DFT-r2SCAN run on Y₃PS₆ (Cmc2₁) finished: heat of formation = -1.78 eV atom⁻¹
DFT-r2SCAN run on RhPdZnGa (P4mm) finished: reflectance at a wavelength of 450 nm = 43 %, reflectance at a wavelength of 550 nm = 48 %, reflectance at a wavelength of 633 nm = 51 %, reflectance at a wavelength of 650 nm = 52 %
r2SCAN+rVV10 shifted to the HSE06 gap run on C12H10O2 (P21/c) finished: static refractive index n(0) = 1.85, high-frequency dielectric constant = 3.43, 589 nm refractive index = 1.96, long-wavelength birefringence = 0.488, double refraction for 589 nm light = 0.601, Abbe number = 8.9
DFT-r2SCAN run on Tl2Te3O7 (P-1) finished: B/G ratio = 1.61, longitudinal speed of sound = 2.53 km s⁻¹, transverse acoustic velocity = 1.47 km s⁻¹, Debye sound velocity v_D = 1.63 km s⁻¹, Debye temperature = 184 K, κ_min = 0.44 W/mK
r2SCAN+U shifted to the HSE06 gap run on RaFe₂(P₂O₇)₂ (P-1) finished: static refractive index n(0) = 1.69, high-frequency dielectric constant = 2.86, 589 nm refractive index = 1.72, long-wavelength birefringence = 0.037, double refraction for 589 nm light = 0.043, Abbe number = 29
DFT-r2SCAN run on GdYO₂ (R-3m) finished: orbital-resolved DOS at E_F for Gd 5d (eV⁻¹ per Gd atom) = 0.65, orbital-resolved DOS at E_F for Gd 4f (eV⁻¹ per Gd atom) = 0.043, orbital-resolved DOS at E_F for Y 4d (eV⁻¹ per Y atom) = 0.065, orbital-resolved DOS at E_F for O 2p (eV⁻¹ per O atom) = 0.011
DFT-r2SCAN run on Hf₆CoAs₂ (P-62m) finished: theoretical energy gap including spin-orbit interaction = 0.00 eV
r2SCAN+rVV10 run on C₁₈H₂₀N₄O₈ (P-1) finished: per-atom electron population of the occupied C(2p) states = 2.7, carbon 2p band centre (filled states only, valence band top at zero) = -4.91 eV, per-atom electron population of the occupied H(1s) states = 0.7, hydrogen 1s band centre (filled states only, valence band top at zero) = -5.77 eV, per-atom electron population of the occupied O(2p) states = 4.5, oxygen 2p band centre (filled states only, valence band top at zero) = -3.41 eV
DFT-r2SCAN run on CaLaNi₆Pt₂B₂ (P6/mmm) finished: modulus of rigidity (G) = 71.5 GPa, elastic modulus = 188 GPa, negative ratio of transverse to axial strain = 0.31, volumetric mass density = 9.69 g/cm³, bulk modulus = 166 GPa, universal elastic anisotropy index = 0.16
DFT-r2SCAN run on Y2AuN (Cmcm) finished: net magnetization = 0.12 Bohr magnetons per atom
DFT-r2SCAN run on MnNiRuSn (F-43m) finished: per-atom electron population of the occupied Mn(3d) states = 5.6, mean energy of the filled manganese 3d states measured from the Fermi level = -2.93 eV, per-atom electron population of the occupied Ni(3d) states = 8.9, mean energy of the filled nickel 3d states measured from the Fermi level = -2.52 eV, per-atom electron population of the occupied Ru(4d) states = 7.7, mean energy of the filled ruthenium 4d states measured from the Fermi level = -2.48 eV
r2SCAN+rVV10 run on nickel(II) telluride (R-3m) finished: real part of the dielectric function at 633 nm = -11, imaginary part of the relative permittivity at 633 nm = 12
DFT-r2SCAN run on Hf3Rh2Al3 (P-62m) finished: N(E_F) = 0.40 per eV per atom
r2SCAN+U run on FeAsO₂Cl (P2₁/m) finished: bulk modulus B_0 = 69 GPa
DFT-r2SCAN run on ScAu₂Al₂ (I4/mmm) finished: ⟨V_Bader⟩(Sc) = 12.4 Å^3, ⟨V_Bader⟩(Au) = 32.4 Å^3, ⟨V_Bader⟩(Al) = 7.5 Å^3
DFT-r2SCAN run on Ba₂EuO₄ (I4/mmm) finished: real part of the dielectric function at 633 nm = 6.7, imaginary part of the relative permittivity at 633 nm = 2.0
DFT-r2SCAN run on Zr₃Pd₄Sb₄ (Pm) finished: N(E_F) = 0.19 per eV per atom
DFT-r2SCAN run on Ta₄Nb₃Ru (P4/mmm), 99Ru Mössbauer effect finished: ruthenium isomer shift referenced to metallic ruthenium = -0.06 mm/s, Ru quadrupole coupling constant = -0.66 mm/s, EFG V_zz (Ru) = -8.57 ×10²¹ V/m², asymmetry parameter of the electric field gradient at Ru = 0.00
DFT-r2SCAN run on MnPt2 (I41/amd) finished: net magnetization = 0.00 Bohr magnetons per atom
r2SCAN+rVV10 shifted to the HSE06 gap run on K₂LiPuBr₆ (P2₁/c) finished: static refractive index n(0) = 1.72, high-frequency dielectric constant = 2.96, 589 nm refractive index = 1.74, long-wavelength birefringence = 0.009, double refraction for 589 nm light = 0.010, Abbe number = 42
DFT-r2SCAN run on Tl₂SrCr₂O₈ (R-3m) finished: dE_g/dP = -153 meV/GPa, theoretical volume deformation potential of the band gap a_V = 6.15 eV, theoretical rate of change of the minimum vertical gap with the natural logarithm of volume = 5.97 eV, bulk modulus = 40.1 GPa
DFT-r2SCAN run on stannite-type copper zinc silicon selenide finished: average Cu Bader charge = 0.41 e, average Zn Bader charge = 0.83 e, average Si Bader charge = 2.07 e, average Se Bader charge = -0.93 e
DFT-r2SCAN run on Y₅GeP₄ (I4/m) finished: imaginary dielectric function ε_2 (interband only) at 3 eV = 7.6, imaginary dielectric function ε_2 (interband only) at 5 eV = 8.6
DFT-r2SCAN run on SmMo6S8 (R-3) finished: real part of the dielectric function at 633 nm = 20, imaginary part of the relative permittivity at 633 nm = 13